First-principles data

VCr5Mo (P21/m, #11) was studied in PBEsol, where its mean nearest-neighbour (NN) distance of molybdenum for a coordination number of 8 equals 2.517 Å and its mean nearest-neighbour (NN) distance of chromium for a coordination number of 8 equals 2.493 Å.